Compound & Symmetry & System & Functional & Remark & Result \\
\hline
ReV$_{5}$H$_{3}$ & Cm, monoclinic & - & r2SCAN meta-GGA & - & root-mean-square Fermi speed ⟨v_F²⟩^(1/2) 4.95 10⁵ m/s; unscreened plasma frequency along a 4.01 eV; intraband plasma frequency for b-axis polarisation 3.80 eV; unscreened plasma frequency along c 3.55 eV \\
BeZn3Al4Sb4Te4 & Pm & - & r2SCAN+rVV10 & - & enthalpy of formation -0.36 eV atom⁻¹ \\
Pt6SbAsTe2 & R3m & - & r2SCAN+D4 & - & B$_{0}$ 79 GPa \\
AlAcLi$_{2}$S$_{4}$ & P3$_{1}$21, trigonal & - & r2SCAN meta-GGA & - & total magnetic moment per atom 0.00 μ_B/atom \\
PdNiO$_{2}$ & Pmmm, orthorhombic & - & r2SCAN+U & - & density 7.36 g cm⁻³; N(E$_{F}$) 0.233 per eV per atom \\
Ta$_{3}$SeS$_{8}$ & P2$_{1}$/m, monoclinic & (001) facet & r2SCAN+D3 & - & specific surface energy 0.26 J m⁻² \\
MgAg$_{2}$GeTe$_{4}$ & I$\bar{4}$, tetragonal & - & r2SCAN meta-GGA & - & calculated electronic band gap 0.65 eV \\
LuBO$_{3}$ & R$\bar{3}$c, rhombohedral & - & PBE0 & without LO-TO splitting & highest Γ-point phonon frequency 1261 cm^-1 \\
Sn$_{8}$Cu$_{8}$MgLi$_{15}$ & F$\bar{4}$3m, cubic & - & r2SCAN meta-GGA & - & B$_{0}$ 59 GPa \\
ReTi$_{2}$ & I4/mmm, tetragonal & - & r2SCAN meta-GGA & - & density 9.73 g cm⁻³; cohesive energy (E$_{coh}$) 5.90 eV atom⁻¹; N(E$_{F}$) 0.553 per eV per atom \\
Sc2HfAu6 & I4/mmm & - & DFT (PBEsol) & - & total magnetic moment per atom 0.00 μ_B/atom \\
Ir$_{2}$CoVTaMgSb$_{3}$ & Cm, monoclinic & - & r2SCAN meta-GGA & - & V/N 18.7 Å3/atom \\